Computed values

crystal  space group  case  theory  remark  result
L12 ZrIr3  Pm-3m, No. 221  -  optB88-vdW  -  DOS within ~0.2 eV of E_F 0.724 states/eV per atom; average electron speed at the Fermi level 5.013 10⁵ m/s
L12 Ni3Sn  Pm-3m  -  DFT (r2SCAN)  -  DOS within ~0.2 eV of E_F 0.653 states/eV per atom; average electron speed at the Fermi level 1.531 10⁵ m/s
WRuSi  F-43m, No. 216  -  DFT (LDA)  -  DOS within ~0.2 eV of E_F 0.136 states/eV per atom; polycrystalline shear modulus in the Voigt-Reuss-Hill approximation 87.44 GPa; Hill-averaged Young's modulus 235.2 GPa; single-crystal elastic constant C11 335.2 GPa; single-crystal elastic constant C12 211.1 GPa; single-crystal elastic constant C44 110.1 GPa
CaF2-type nickel disilicide  -  at 2 GPa  DFT (LDA)  -  DOS within ~0.2 eV of E_F 0.288 states/eV per atom; average electron speed at the Fermi level 6.628 10⁵ m/s
NaTl-type LiZn  -  shear strain of +1.8% between the [001] and [110] directions  DFT-PBEsol  -  DOS within ~0.2 eV of E_F 0.305 states/eV per atom; average electron speed at the Fermi level 10.14 10⁵ m/s; Drude plasma energy ħω_p averaged over directions 7.955 eV; ρ × λ (directional average) 8.306 10⁻¹⁶ Ω m²; energy difference ΔE with respect to the unstrained lattice 0.613 meV/atom; shear stress σ_s 0.878 GPa
cobalt(II) telluride  P63/mmc, No. 194  -  DFT-PBEsol  -  DOS within ~0.2 eV of E_F 0.790 states/eV per atom; average electron speed at the Fermi level 3.733 10⁵ m/s; Drude plasma energy ħω_p averaged over directions 4.873 eV; Drude plasma energy ħω_p along the c axis 5.075 eV; ρ × λ (directional average) 9.839 10⁻¹⁶ Ω m²; in-plane ρ_0 × λ (⊥ c) 10.20 10⁻¹⁶ Ω m²
SrZn5  P6/mmm, No. 191  -  WC  -  DOS within ~0.2 eV of E_F 0.375 states/eV per atom
PdGa  P213  -  DFT-PBEsol  -  DOS within ~0.2 eV of E_F 0.269 states/eV per atom; polycrystalline shear modulus in the Voigt-Reuss-Hill approximation 57.55 GPa; Hill-averaged Young's modulus 153.9 GPa; single-crystal elastic constant C11 238.3 GPa; single-crystal elastic constant C12 116.8 GPa; single-crystal elastic constant C44 55.53 GPa
famatinite Cu3SbS4  -  -  DFT-PBEsol  -  DOS within ~0.2 eV of E_F 0.264 states/eV per atom
Hf2CN  P-6m2, No. 187  -  DFT-PBEsol  -  DOS within ~0.2 eV of E_F 0.220 states/eV per atom
SrAu2Si2  I4/mmm  -  DFT-PBEsol  -  DOS within ~0.2 eV of E_F 0.307 states/eV per atom; polycrystalline shear modulus in the Voigt-Reuss-Hill approximation 45.42 GPa; Hill-averaged Young's modulus 118.2 GPa; single-crystal elastic constant C11 163.7 GPa; single-crystal elastic constant C12 39.63 GPa; single-crystal elastic constant C13 81.64 GPa
GaAlSb2  R-3m, No. 166  -  LAK  -  DOS within ~0.2 eV of E_F 0.557 states/eV per atom; average electron speed at the Fermi level 8.552 10⁵ m/s
NbIr3  Pm-3m, No. 221  -  SCAN  -  DOS within ~0.2 eV of E_F 0.326 states/eV per atom; average electron speed at the Fermi level 6.750 10⁵ m/s
rocksalt yttrium monosulfide  -  at 1 GPa  LDA (VWN)  -  DOS within ~0.2 eV of E_F 0.433 states/eV per atom; average electron speed at the Fermi level 9.104 10⁵ m/s
AgSn2  Fm-3m, No. 225  -  WC  doubtful  DOS within ~0.2 eV of E_F 0.536 states/eV per atom; average electron speed at the Fermi level 10.20 10⁵ m/s
Y2Si  R-3m, No. 166  -  r²SCAN+rVV10  -  DOS within ~0.2 eV of E_F 0.844 states/eV per atom; average electron speed at the Fermi level 2.830 10⁵ m/s
4H hexagonal silver  -  relaxed from P63/mmc  MS2  -  DOS within ~0.2 eV of E_F 0.273 states/eV per atom
Au2AgSn  P-6m2  -  DFT-PBEsol  -  DOS within ~0.2 eV of E_F 0.509 states/eV per atom; single-crystal elastic constant C11 88.29 GPa; single-crystal elastic constant C12 102.6 GPa; single-crystal elastic constant C13 89.40 GPa; single-crystal elastic constant C33 147.6 GPa; single-crystal elastic constant C44 28.27 GPa
sodium zinc antimonide  P4/nmm, No. 129  -  DFT-PBEsol  -  DOS within ~0.2 eV of E_F 0.108 states/eV per atom
TiZr2NbN4  P-6m2  on the lattice of HfZr2NbN4  DFT-PBE  -  DOS within ~0.2 eV of E_F 0.433 states/eV per atom
γ-TiCu  P4/nmm  -  DFT-PBE  -  DOS within ~0.2 eV of E_F 0.619 states/eV per atom; average electron speed at the Fermi level 3.677 10⁵ m/s
yttrium hexaboride  Pm-3m, No. 221  -  DFT-PBE  -  DOS within ~0.2 eV of E_F 0.123 states/eV per atom
HfCu2In  Fm-3m, No. 225  -  DFT-PBEsol  -  DOS within ~0.2 eV of E_F 0.323 states/eV per atom; average electron speed at the Fermi level 7.278 10⁵ m/s; polycrystalline shear modulus in the Voigt-Reuss-Hill approximation 56.03 GPa; Hill-averaged Young's modulus 148.1 GPa; single-crystal elastic constant C11 181.0 GPa; single-crystal elastic constant C12 117.3 GPa
NaAlSi  P4/nmm, No. 129  at 6 GPa  DFT-PBEsol  -  DOS within ~0.2 eV of E_F 0.157 states/eV per atom
TaNbB2  P4/mmm, No. 123  lattice parameters set to TaNbC2 values  optB88-vdW  -  DOS within ~0.2 eV of E_F 0.189 states/eV per atom; average electron speed at the Fermi level 5.800 10⁵ m/s
HfTaN2  P-6m2  -  DFT (LDA)  -  DOS within ~0.2 eV of E_F 0.315 states/eV per atom
RuTaAl2  I4/mmm, No. 139  lattice parameters set to TiTaAl2 values  DFT-PBEsol  -  DOS within ~0.2 eV of E_F 0.974 states/eV per atom; average electron speed at the Fermi level 4.043 10⁵ m/s; Drude plasma energy ħω_p averaged over directions 5.539 eV; in-plane Drude plasma frequency 5.427 eV; Drude plasma energy ħω_p along the c axis 5.756 eV; ρ × λ (directional average) 7.486 10⁻¹⁶ Ω m²
rhombohedral Sb  R-3m  -  PBEsol+SOC  doubtful  DOS within ~0.2 eV of E_F 0.079 states/eV per atom
RuCu2Al  Fm-3m, No. 225  lattice parameters set to ZrCu2Al values  DFT (r2SCAN)  -  DOS within ~0.2 eV of E_F 0.695 states/eV per atom; average electron speed at the Fermi level 3.462 10⁵ m/s; Drude plasma energy ħω_p averaged over directions 4.351 eV; ρ × λ (directional average) 10.98 10⁻¹⁶ Ω m²
HfVCSi  P4/mmm, No. 123  -  DFT-PBE  -  DOS within ~0.2 eV of E_F 0.696 states/eV per atom; average electron speed at the Fermi level 2.939 10⁵ m/s
RuAgCu2  P3m1, No. 156  -  DFT-PBEsol  -  DOS within ~0.2 eV of E_F 0.818 states/eV per atom; average electron speed at the Fermi level 4.202 10⁵ m/s; polycrystalline shear modulus in the Voigt-Reuss-Hill approximation 58.79 GPa; Hill-averaged Young's modulus 159.4 GPa; single-crystal elastic constant C11 293.8 GPa; single-crystal elastic constant C12 182.0 GPa
Li3In2  R-3m, No. 166  shear strain of +1.5% between the [1-100] and [0001] directions  DFT-PBE  -  DOS within ~0.2 eV of E_F 0.217 states/eV per atom; energy difference ΔE with respect to the unstrained lattice 0.251 meV/atom; shear stress σ_s 0.295 GPa; Drude plasma energy ħω_p averaged over directions 5.392 eV; ρ × λ (directional average) 16.91 10⁻¹⁶ Ω m²